We ran HSE06 on a Ge-on-N substitution (GeN) in beta-Si3N4 (N site, CN = 3 (Si), d_avg = 1.74 Å, M = 0 μB (q = +3), 1 μB (q = +2), metastable at q = +2) (remark: it has rearranged away from the named sites; one charge is never the lowest (negative U); such values missed their lab check) and found that its PL band width W(0 K) for electron capture by the +3 state is 0.49 eV. We ran PBE0-D3(BJ)/SMD//B3LYP-D4 on Si–C bond cleavage in the SiC or SiCO cluster model Si(OH)3-CH2SiH3 by NH2O⁻ in aqueous solution (associative attack at 1 molar etchant, with 3 more water molecules included explicitly) (remark: this method missed its lab check; B3LYP-D4 and ωB97M-V disagree, so the saddle may be misplaced) and found that its Gibbs energy of activation at 25 °C taken as the largest increase from the reactants or any preceding minimum is 133.2 kJ mol⁻¹ and its log10 k (Eyring, per bond, k in s⁻¹, 25 °C, 1 M etchant) is -10.5.